First-principles data

According to r²SCAN, Mg₃BiN (Pm3̄m, cubic) (at 300 K) has a median mean free path of heat-carrying phonons of 31 nm, a median heat-carrier speed of 2.8 km/s and a τ_median of heat-conducting phonons of 13 ps. According to r²SCAN, LaYO₃ (C2, monoclinic) has a Fröhlich coupling constant α for electrons of 2.21, a binding energy of the electron polaron of 154 meV, a polaron mass for electrons of 1.0 m₀ and an average energy of the polar longitudinal-optic modes of 68 meV.